Calculated properties

Q: What does r2SCAN give for NiPtAl2 (#123) ([001] axis strained uniaxially by -1.6%)?
A: The average volume per atom is 13.2 Å^3/atom.

Q: What does PBEsol give for TaTiHf2Nb2Si4 (#10)?
A: The average volume per atom is 16.0 Å^3/atom.

Task: estimate the r2SCAN result for LaRhNiGa2 (#119) (constrained to the SrRhNiGa2 lattice).
Answer: density of states N(E) averaged over approximately E_F ± 0.2 eV 0.640 states/eV per atom, Drude plasma energy ħω_p averaged over directions 4.255 eV, intraband plasma frequency ω_p (E ∥ ab) 3.421 eV, intraband plasma frequency ω_p (E ∥ c) 5.559 eV, mean ρ_0 × λ over crystal directions 13.32 10⁻¹⁶ Ω m² and basal-plane ρλ 18.39 10⁻¹⁶ Ω m²

Task: estimate the PET-OMat-S (machine-learned potential) result for ZnZr2N (#160).
Answer: lowest optical phonon frequency at Γ (imaginary shown as negative) 103.4 cm-1